Crystal	System	Functional	Remark	Result
a free-standing (100) film of 5 cation layers cut from monoclinic (P21/c) ZrO2	bare	r²SCAN+rVV10	not checked against measurements; the k-mesh can miss a band edge	IE (higher-E_vac face) 7.47 eV; ionisation energy I measured to the lower of the slab's two vacuum levels 7.20 eV; electron affinity of the surface with the higher vacuum level 3.51 eV; E_vac − E_CBM on the side where the vacuum level is lower 3.24 eV; computed energy band gap (counting any surface states) 3.96 eV
a free-standing (010) film of 6 cation layers cut from polar orthorhombic (Pca21) HfO2	polar axis c, with 3 H2O taken up on each face per 26 Å² cell	r²SCAN+rVV10	the same calculation in HSE06 missed its lab check; some molecules are loosely bound and turn easily; sensitive to the arrangement of H; the k-mesh can miss a band edge	ionization energy from the bulk VBM at the surface with the higher vacuum level 6.46 eV; bulk-based ionization potential (IP) of the surface with lower E_vac 6.42 eV
a free-standing (100) film of 6 cation layers cut from polar orthorhombic (Pca21) Hf0.5Zr0.5O2	polar axis c, Hf and Zr in alternate planes, with 2 HCl taken up on each face per 26 Å² cell	r²SCAN+rVV10	not checked against measurements; sensitive to the arrangement of H; the k-mesh can miss a band edge	IE (positive polar face) 7.73 eV; IP on the negative side of the polarization 7.97 eV; electron affinity of the positive polar surface 4.20 eV; electron affinity of the negative polar surface 4.44 eV; computed energy band gap (counting any surface states) 3.53 eV